Computed values

| crystal | case | method | mass-weighted displacement ΔQ between the charge states (-1/-2) [amu^½ Å] | largest displacement of an atom between the charge states (-1/-2) [Å] |
|---|---|---|---|---|
| wurtzite AlN | platinum at the aluminum position, net spin moment: 2 μB for charge -1, 1 μB for charge -2 | HSE | 4.95 | 0.33 |